K2HgSnTe4 [I-42m]; HSE06; calculated minimum direct band gap 1.46 eV; calculated electronic band gap E_g with SOC included 1.03 eV
ordered InAs0.5P0.5 [P-4m2]; r2SCAN; G-modulus 31 GPa; elastic modulus (E) 81 GPa
Sc6Ni2Rh [Immm], (100) surface, no spin; r2SCAN; workfunction 2.90 eV
MgTiRh [P4/nmm]; r2SCAN+DMFT at 600 K with a fixed double counting, paramagnetic; energy gap from paramagnetic DMFT 0.0 eV; DMFT quasiparticle mass enhancement m*/m_b 1.10; coefficient of the T-linear electronic heat capacity per formula unit in DMFT 4.3 mJ/(mol K²); largest instantaneous local magnetic moment along one axis from DMFT 1.59 μ_B; largest long-lived local moment along one axis in paramagnetic DMFT 0.10 μ_B
La3Ge2Si2 [C2/m], compare: mixture; PBEsol against the same mixture relaxed again; PBEsol energy relative to the mixture of competing phases -2 meV atom⁻¹
LaMnSbO6 [P312]; HSE06; calculated energy gap 4.34 eV
(100) CaAg2Cd9 surface [I41/amd]; r2SCAN; E_surf 0.77 J/m²
AgCd2AlTe4 [I-42m]; HSE06; calculated energy gap 1.77 eV